Calculated properties

MgK2H2F2 (I4/mmm), (001) face, 19.9 Å thin film
functional: PBE
remark: doubtful: it includes the strain energy of another functional's geometry
surface energy per unit area: 0.11 J/m^2

GaScO3 (C2/m)
functional: MACE-MPA-0+D3(BJ) (machine-learned potential)
remark: without LO-TO splitting
highest-frequency Γ mode without LO–TO splitting: 700 1/cm